First-principles data

When tetragonal TiCoCu in I4mm (at 7.5 GPa) is calculated with GGA-PBEsol, the electronic DOS in a window of about ±0.2 eV centered on the Fermi energy is 0.750 states/eV per atom, the Fermi velocity averaged over the Fermi surface is 2.122 10⁵ m/s, the spin polarisation near the Fermi level is -4.06 % and the maximum local spin moment is 0.330 Bohr magnetons.

We ran SevenNet-l3i5 (machine-learned potential) on orthorhombic Ta₂TiMoSi₄ in Pmm2 (+1% uniaxial strain along [010], other dimensions held) and found that its energy difference ΔE with respect to the unstrained lattice is 1.238 meV per atom and its uniaxial stress σ (positive in tension) is 2.498 GPa.

When orthorhombic ZrHf₂S in Cmcm is calculated with r2SCAN+SOC, the electronic DOS in a window of about ±0.2 eV centered on the Fermi energy is 0.509 states/eV per atom.

When tetragonal VMoNi₁₂In₂ in I4/mmm is calculated with PET-OMat-S (machine-learned potential), the average volume per atom is 12.2 Å^3/atom.

When Nb3Se2 in I4/mmm is calculated with LDA, the electronic DOS in a window of about ±0.2 eV centered on the Fermi energy is 0.440 states/eV per atom.

When cubic CaIn₅O₈ in F-43m (at 10 GPa) is calculated with HSE, the electronic DOS in a window of about ±0.4 eV centered on the Fermi energy is 0.073 states/eV per atom.

When hexagonal HfSe in P6₃/mmc is calculated with HSE03, the average volume per atom is 18.9 Å^3/atom.

We ran r²SCAN on monoclinic MgTi₂N in C2/m and found that its average of the 3 shortest interatomic distances from the Ti site is 2.079 angstrom.